Computed values

CsAl(NH2)4(101) slab in #85, terminated by H (out of 3 H) over 2 H (out of NH2), N, N (out of NH2), 2 H (out of 3 H) and H by r2SCAN+rVV10 → offset of the empty surface band minimum below the bulk CBM 0.37 eV, isotropic surface stress f (tensile positive) 0.1 N/m
BaLa2ZnO5 in I4/mcm, (101) surface, ending in half a plane of O over La by r²SCAN → offset of the empty surface band minimum below the bulk CBM 0.48 eV, isotropic surface stress f (tensile positive) -0.3 N/m